HSE06 hybrid DFT run on W_Hf point defect close to the interface of amorphous HfO2 on amorphous InGaZn4O7, site in the amorphous HfO2 film, 0.6 Å off interface 1, CN = 5 (O) (remark: one site in one model; this method missed its lab check) finished: isotropic W-183 hyperfine coupling constant of the atom with the largest spin density, charge state +1 = -125.6 MHz